DFT results

Formula & Case & Functional & Result \\
\hline
aqueous [Ce(H2PO4)2(H2O)6]⁺ & square antiprismatic, doublet, ligand bound by 2 phosphoryl O, protonated at phosphoryl O ×4; ligand, in any protonation state: phosphate & ωB97M-V/SMD//B3LYP-D4 with no outer waters & ε$_{HOMO}$ -8.875 eV; E(LUMO) (may correspond to a diffuse state) 0.313 eV; implicit solvation energy -504.4 kJ/mol; magnitude of the dipole moment with the center of mass as origin 24.26 D \\
[Sn(NH$_3$)(OH)(H$_2$O)$_2$]⁺(aq) & distorted seesaw, singlet & ωB97M-V/SMD//B3LYP-D4 with no outer waters & ε$_{HOMO}$ -9.320 eV; E(LUMO) (may correspond to a diffuse state) 0.691 eV; implicit solvation energy -285.5 kJ/mol; magnitude of the dipole moment with the center of mass as origin 1.93 D \\
aqueous [Rh(NH$_2$OH)(H$_2$O)$_5$]³⁺ ion & octahedral, singlet, ligand bound by 1 amine N, protonated at O on N; ligand, in any protonation state: hydroxylamine & ωB97M-V/SMD//B3LYP-D4 with no outer waters & ε$_{HOMO}$ -11.964 eV; E(LUMO) (may correspond to a diffuse state) -0.755 eV; implicit solvation energy -1937.6 kJ/mol; magnitude of the dipole moment with the center of mass as origin 3.73 D \\
[Sc(C$_2$H$_4$NO$_2$)(OH)(H$_2$O)$_4$]⁺(aq) & pentagonal bipyramidal, singlet, ligand bound by 1 amine N and 1 carboxyl O; ligand, in any protonation state: glycinate & ωB97M-V/SMD//B3LYP-D4 with no outer waters & ε$_{HOMO}$ -10.177 eV; E(LUMO) (may correspond to a diffuse state) 0.424 eV; implicit solvation energy -460.6 kJ/mol; magnitude of the dipole moment with the center of mass as origin 22.91 D \\
[Ce(C$_2$O$_4$)(H$_2$O)$_7$]⁺(aq) & capped square antiprismatic, doublet, ligand bound by 2 carboxyl O; ligand, in any protonation state: oxalate & ωB97M-V/SMD//B3LYP-D4 with no outer waters & ε$_{HOMO}$ -8.804 eV; E(LUMO) (may correspond to a diffuse state) 0.323 eV; implicit solvation energy -592.4 kJ/mol; magnitude of the dipole moment with the center of mass as origin 29.36 D \\
aqueous [NiBr2(H2O)4] & octahedral, triplet & ωB97M-V/SMD//B3LYP-D4 with no outer waters & ε$_{HOMO}$ -8.903 eV; E(LUMO) (may correspond to a diffuse state) 0.539 eV; implicit solvation energy -130.2 kJ/mol; dipole moment 10.24 D \\
aqueous [Cr(NH2OH)2(H2O)4]³⁺ & octahedral, quartet, ligand bound by 2 O on N, protonated at amine N ×2; ligand, in any protonation state: hydroxylamine & ωB97M-V/SMD//B3LYP-D4 with no outer waters & ε$_{HOMO}$ -10.834 eV; E(LUMO) (may correspond to a diffuse state) 0.025 eV; implicit solvation energy -1816.6 kJ/mol; magnitude of the dipole moment with the center of mass as origin 5.87 D \\
aqueous [Mo(C6H4O2)(OH)2(H2O)2] & distorted octahedral, triplet, ligand bound by 2 phenolic O; ligand, in any protonation state: catecholate & ωB97M-V/SMD//B3LYP-D4 with no outer waters & ε$_{HOMO}$ -7.582 eV; E(LUMO) (may correspond to a diffuse state) 0.239 eV; implicit solvation energy -170.5 kJ/mol; dipole moment 12.88 D \\
[Hf(C$_7$H$_4$O$_3$)(OH)$_4$]2- (solvent: water) & octahedral, singlet, ligand bound by 1 carboxyl O and 1 phenolic O; ligand, in any protonation state: salicylate & ωB97M-V/SMD//B3LYP-D4 with no outer waters & ε$_{HOMO}$ -8.030 eV; E(LUMO) (may correspond to a diffuse state) 0.866 eV; implicit solvation energy -792.8 kJ/mol; magnitude of the dipole moment with the center of mass as origin 9.73 D \\
aqueous [Pt(C2H3N3)(OH)4(H2O)] & octahedral, singlet, ligand bound by 1 ring N, protonated at ring N; ligand, in any protonation state: 1,2,4-triazole & ωB97M-V/SMD//B3LYP-D4 with no outer waters & ε$_{HOMO}$ -9.593 eV; E(LUMO) (may correspond to a diffuse state) 0.461 eV; implicit solvation energy -186.2 kJ/mol; dipole moment 14.00 D \\
[Ba(C$_2$H$_4$NO$_2$)(H$_2$O)$_8$]⁺(aq) & capped square antiprismatic, singlet, ligand bound by 1 carboxyl O; ligand, in any protonation state: glycinate & ωB97M-V/SMD//B3LYP-D4 with no outer waters & ε$_{HOMO}$ -9.744 eV; E(LUMO) (may correspond to a diffuse state) 0.272 eV; implicit solvation energy -352.5 kJ/mol; magnitude of the dipole moment with the center of mass as origin 16.18 D \\
[Ti(NO$_3$)(H$_2$O)$_5$]²⁺(aq) & pentagonal bipyramidal, doublet, ligand bound by 2 O; ligand, in any protonation state: nitrate & ωB97M-V/SMD//B3LYP-D4 with no outer waters & ε$_{HOMO}$ -9.592 eV; E(LUMO) (may correspond to a diffuse state) -0.013 eV; implicit solvation energy -982.3 kJ/mol; magnitude of the dipole moment with the center of mass as origin 18.38 D \\
neutral complex [Hf(C$_5$H$_7$NO$_4$)(OH)$_2$(H$_2$O)$_2$] in water & distorted pentagonal bipyramidal, singlet, ligand bound by 1 amine N and 2 carboxyl O; ligand, in any protonation state: L-glutamate & ωB97M-V/SMD//B3LYP-D4 with no outer waters & ε$_{HOMO}$ -10.196 eV; E(LUMO) (may correspond to a diffuse state) 0.674 eV; implicit solvation energy -200.6 kJ/mol; dipole moment 14.18 D \\
aqueous [Cr(C3H3O4)(H2O)4]²⁺ & octahedral, quartet, ligand bound by 2 carboxyl O, protonated at carboxyl O; ligand, in any protonation state: malonate & ωB97M-V/SMD//B3LYP-D4 with no outer waters & ε$_{HOMO}$ -10.810 eV; E(LUMO) (may correspond to a diffuse state) -0.222 eV; implicit solvation energy -1004.2 kJ/mol; magnitude of the dipole moment with the center of mass as origin 20.83 D \\
neutral complex [Pt(C$_2$H$_4$NO$_2$)$_2$] in water & square planar, singlet, ligand bound by 2 amine N and 2 carboxyl O; ligand, in any protonation state: glycinate & ωB97M-V/SMD//B3LYP-D4 with no outer waters & ε$_{HOMO}$ -9.467 eV; E(LUMO) (may correspond to a diffuse state) 0.751 eV; implicit solvation energy -197.0 kJ/mol; dipole moment 21.20 D \\
aqueous [Pt(NH3)2(OH)4] & octahedral, singlet & ωB97M-V/SMD//B3LYP-D4 with no outer waters & ε$_{HOMO}$ -9.773 eV; E(LUMO) (may correspond to a diffuse state) 0.732 eV; implicit solvation energy -164.8 kJ/mol; dipole moment 11.17 D \\
[Au(C$_2$H$_3$O$_2$)(OH)(H$_2$O)$_2$]⁺(aq) & square planar, singlet, ligand bound by 1 carboxyl O; ligand, in any protonation state: acetate & ωB97M-V/SMD//B3LYP-D4 with no outer waters & ε$_{HOMO}$ -11.116 eV; E(LUMO) (may correspond to a diffuse state) -1.675 eV; implicit solvation energy -329.4 kJ/mol; magnitude of the dipole moment with the center of mass as origin 6.90 D \\
[Hf(C$_6$H$_5$O$_7$)(H$_2$O)$_5$]⁺(aq) & square antiprismatic, singlet, ligand bound by 1 alcohol O and 2 carboxyl O, protonated at carboxyl O; ligand, in any protonation state: citrate & ωB97M-V/SMD//B3LYP-D4 with no outer waters & ε$_{HOMO}$ -9.933 eV; E(LUMO) (may correspond to a diffuse state) 0.432 eV; implicit solvation energy -620.8 kJ/mol; magnitude of the dipole moment with the center of mass as origin 31.95 D \\